formula & space group & system & theory & remark & highest zone-center phonon [cm⁻¹] \\
\hline
cubic trilithium antimonide & - & ε_[111] = +1%, uniaxial & DFT (PBEsol) & without LO-TO splitting & 344 \\
In3P2As & P3m1 & - & PET-OMAD-S (machine-learned potential) & without LO-TO splitting & 320 \\
α-titanium & P6₃/mmc, hexagonal & biaxial ε_∥ = -0.8%, (0001) plane & DFT (PBE) & without LO-TO splitting & 175 \\
HfSTe & F-43m & - & PET-OMAD-S (machine-learned potential) & without LO-TO splitting & 303 \\
CsCl-type RuSi & Pm-3m & - & DFT (PBEsol) & without LO-TO splitting & 240 \\
LiNbO2 & P63/mmc & -1.5% biaxial strain in the (0001) plane & DFT (PBEsol) & without LO-TO splitting & 724 \\
Mo3Ni & Pm-3m & - & EAM (force field) & without LO-TO splitting & 199 \\
AgPdSn2 & P-3m1 & - & r2SCAN meta-GGA & without LO-TO splitting & 186 \\